When kesterite Cu2ZnSnSe4 [I-4] is calculated with GGA-PBEsol, the calculated gap between the highest occupied and lowest unoccupied levels is 0.000 eV.
We ran HSE on a neutral Cu interstitial in SrPtH4 (strontium platinum hydride) [Immm, no. 71] (36-atom simulation cell) (remark: doubtful) and found that its total spin magnetic moment of the cell is 0.000 μB and its largest atomic spin magnetic moment is 0.000 μB.
We ran HSE12s on a (010)-oriented surface of MgAgInSe3 (magnesium silver indium selenide) [Cm, no. 8] (slab thickness = 4.2 Å) and found that its E_vac − E_CBM is 3.60 eV.
We ran GGA-PBEsol on Hf on the Mg site (3-fold site) in low-pressure magnesium boron nitride (1 of 18 replaced) (remark: doubtful) and found that its total spin magnetic moment of the cell is 0.245 μB and its largest atomic spin magnetic moment is 0.018 μB.